At the RPBE ΔSCF on r2SCAN+rVV10 geometries level, a Ni atom (in C3NiO3; bonded to 3 C, and to 3 Cu of the surface) of the adsorbed product of the step Ni(CO)4 → Ni(CO)3* + CO* on pristine Cu(111) (coverage 1.14 per nm²) (remark: its lab check passed, but had no case like this; its calibration, in a metal, may not carry over; the product may have lower forms; less sure for a transition metal in a compound) shows a core-level Ni 2p3/2 binding energy (from the Fermi level, calibrated to one measured line) of 854.15 eV. At the PBEsol ΔSCF on r2SCAN+rVV10 geometries level, a surface Ni atom (bonded to H and 5 Si, and to Si of the adsorbate; 0.2 Å above the adsorbate-free surface's top heavy atom) beside intact adsorbed SiH3(NEt2) on clean (010) face of orthorhombic NiSi (Pnma, shortest axis b) (coverage 0.89 per nm²) (remark: its lab check passed, but had no case like this; the thin slab distorts; the surface is metastable, as it has a lower form; its calibration, in a metal, may not carry over) shows a core-level Ni 2p3/2 binding energy (from the Fermi level, calibrated to one measured line) of 853.27 eV. According to PBEsol ΔSCF on r2SCAN+rVV10 geometries, a surface Ni atom (bonded to 9 Ni, and to Co of the adsorbate; 0.1 Å below the adsorbate-free surface's top heavy atom) beside the adsorbed product of the step CoCp(CO)2 → Co(C5H5)(CO)* + CO* on pristine Ni(111) (coverage 1.20 per nm²) (remark: its lab check passed, but had no case like this; its calibration, in a metal, may not carry over; the product may have lower forms; about the mean of a spin-split line) has a core-level Ni 2p3/2 binding energy (from the Fermi level, calibrated to one measured line) of 852.10 eV.